First-principles data

r2SCAN gives LaNi4In6 (I-42m) a ΔHf of -0.35 eV/atom.

r2SCAN gives LiBa2PuO6 (Fm-3m) a CBM effective mass of 22.00 m₀.

r2SCAN+U shifted to the HSE06 gap gives Mg₂VWO₆ (P1) a refractive index at 589 nm for light polarized at 32° to b of 2.24, a RI at 589 nm (vibration direction 56° from a) of 2.22 and a RI at 589 nm (vibration direction 35° from a) of 2.73.

r2SCAN+U+rVV10 gives MnCr₂O₈ (P3̄) a CBM effective mass of 6.30 m₀.